First-principles data

[LMBJ] orthorhombic CaN6 [Fddd, #70], -1.2% (100) biaxial strain (remark: doubtful): hole eff. mass (directional harmonic avg.) = 4.073 m₀
[DFT-HSE06] K2RbAsF6 [Fm-3m]: mass per unit volume = 2.898 g/cm^3, average nearest-neighbor distance ⟨dNN⟩ = 2.351 angstrom, a-axis lattice constant = 9.314 angstrom, average nearest-neighbor distance at the 12-coordinate K site = 3.306 angstrom
[DFT-HSE06] SrLi2Ni [Cmcm]: compression modulus = 25 GPa
[rev-vdW-DF2] rhombohedral Ni3Te4 [R-3m, #166]: density of states N(E) averaged over approximately EF ± 0.2 eV = 0.531 states/eV per atom
[vdW-DF-cx] trigonal Co7Au2 [P-31m, #162], keeping the Pd7Au2 lattice: magnetic moment = 1.40 μ_B/atom
[MACE-MPA-0 (machine-learned potential)] Hf6CN5 [C2/m], -2.4% uniaxial strain along [010]: strain energy = 8.332 meV atom⁻¹, uniaxial stress (tension positive) = -9.598 GPa
[DFT-HSE06] rhombohedral Nb2IrCo [R-3m, #166] (remark: doubtful: the cell isn't fully relaxed): formation enthalpy = -0.36 eV per atom
[DFT-PBEsol] orthorhombic Mg2VO3 [Immm, #71]: V/N = 9.3 A^3/atom